DFT results

According to PET-OMat-S (machine-learned potential), ordered PdSe0.75S1.25 (space group P3m1, no. 156) (remark: doubtful: it includes the strain energy of another functional's geometry) has a formation energy referenced to the P-3m1 phases of PdSe2 and PdS2 of 6.847 meV atom⁻¹.